Calculated properties

| crystal | case | functional | remark | 2D density of Sc(film)···Ta(electrode) close contacts [per nm²] | minimum distance between Sc in the film and Ta in the electrode [Å] | avg. contact length, film Sc to electrode Ta [Å] |
|---|---|---|---|---|---|---|
| wurtzite Al0.67Sc0.33N(0001) film sandwiched between two Pt(111) electrodes under short-circuit boundary conditions | 8 cation planes thick, ordered alloy with zigzag chains of the rarer cation, fcc Pt strained to fit the film, abrupt single-domain model, with Ta in place of the metal of the electrode's first plane at its top interface, polarized away from the top interface, at the interface that the polarization points away from | r2SCAN+rVV10 | not checked against measurements; an electrode reconstructed | 14.5 | 2.77 | 3.25 |